Computed values

Q: What does hybrid DFT (HSE06) give for NiB in Cmcm (-4.5% axial strain along [010] at fixed cross-section) (remark: without LO-TO splitting)?
A: The highest phonon wavenumber at q = 0 (without LO–TO splitting) is 839 cm^-1.

Task: estimate the PET-OMAD-S+D3(BJ) (machine-learned potential) result for CaAl2S4 in R-3m (remark: without LO-TO splitting).
Answer: highest phonon wavenumber at q = 0 (without LO–TO splitting) 586 cm^-1

Q: What does DFT (PBEsol) give for Ga5Al3As8 in P3m1 (remark: without LO-TO splitting)?
A: The highest phonon wavenumber at q = 0 (without LO–TO splitting) is 377 cm^-1.

Task: estimate the DFT (PBEsol) result for CaHfF6 in Fm-3m (remark: without LO-TO splitting).
Answer: highest phonon wavenumber at q = 0 (without LO–TO splitting) 642 cm^-1

Task: estimate the DFT (r2SCAN) result for Hf2AlSi2 in Immm (ε_biax = -0.8% in the (010) plane) (remark: without LO-TO splitting).
Answer: highest phonon wavenumber at q = 0 (without LO–TO splitting) 457 cm^-1

Q: What does PET-OMat-S+D3(BJ) (machine-learned potential) give for MgCdSTe in P3m1 (uniaxial [0001] strain of +0.5%) (remark: without LO-TO splitting)?
A: The highest phonon wavenumber at q = 0 (without LO–TO splitting) is 353 cm^-1.

Task: estimate the hybrid DFT (HSE06) result for rhombohedral Bi in R-3m (ε_biax = -0.8% in the (11-20) plane) (remark: without LO-TO splitting).
Answer: highest phonon wavenumber at q = 0 (without LO–TO splitting) 117 cm^-1
In experiments on unstrained Bi (rhombohedral, R-3m), the highest zone-centre phonon is 90 cm⁻¹ (single crystal, 300 K, Raman scattering).

Task: estimate the DFT (PBEsol) result for Pb3Hg2SeTe4 in R-3m (remark: without LO-TO splitting).
Answer: highest phonon wavenumber at q = 0 (without LO–TO splitting) 126 cm^-1

Task: estimate the DFT (PBEsol) result for ZrFeIrIn in F-43m (on the lattice of TiFeIrIn) (remark: without LO-TO splitting).
Answer: highest phonon wavenumber at q = 0 (without LO–TO splitting) 250 cm^-1

Q: What does DFT (PBEsol) give for Ti3ZnC in Pm-3m (remark: without LO-TO splitting)?
A: The highest phonon wavenumber at q = 0 (without LO–TO splitting) is 727 cm^-1.

Task: estimate the DFT (LDA) result for CsMg4PAs2 in P4/mmm (at p = 4.5 GPa) (remark: without LO-TO splitting).
Answer: highest phonon wavenumber at q = 0 (without LO–TO splitting) 344 cm^-1

Task: estimate the PET-OMAD-S (machine-learned potential) result for CaAg2SiS4 in I-42m (remark: without LO-TO splitting).
Answer: highest phonon wavenumber at q = 0 (without LO–TO splitting) 501 cm^-1

Task: estimate the r²SCAN+D3(BJ) result for InGa3Te3S in P3m1 (at p = 1.5 GPa) (remark: without LO-TO splitting).
Answer: highest phonon wavenumber at q = 0 (without LO–TO splitting) 299 cm^-1

Task: estimate the DFT (PBEsol) result for TiNbIr6 in P4/mmm (remark: without LO-TO splitting).
Answer: highest phonon wavenumber at q = 0 (without LO–TO splitting) 271 cm^-1

Task: estimate the HSEsol result for TaRuIrAl in Pmmm (remark: without LO-TO splitting).
Answer: highest phonon wavenumber at q = 0 (without LO–TO splitting) 326 cm^-1

Q: What does rVV10 give for Sn2HfSiO6 in R3 (ε_biax = -3% in the (0001) plane) (remark: without LO-TO splitting)?
A: The highest phonon wavenumber at q = 0 (without LO–TO splitting) is 703 cm^-1.